First-principles data

According to r²SCAN ΔSCF on r²SCAN+rVV10 geometries, a surface Zn atom (bonded to 3 O, and to Cl of the adsorbate; 1.4 Å below the adsorbate-free surface's top heavy atom; Zn-O 1.92 to 1.96 Å, Zn-adsorbate Cl 2.41 Å) beside intact adsorbed HfCl4 on hydroxylated wurtzite ZnO(0001) with a bridging OH density of 5.6 × 10¹⁴ cm⁻² (coverage 0.92 per nm²) (remark: its lab check passed, but had no case like this; the slab has an unscreened polarization field; the slab's own field lowers the top's lines by roughly 0.2 eV against the substrate's; its calibration, in a metal, may not carry over; a bond of the surface opens) has a BE(Zn 2p3/2) relative to E_vac of the surface prior to adsorption (single-line experimental calibration) of 1024.50 eV.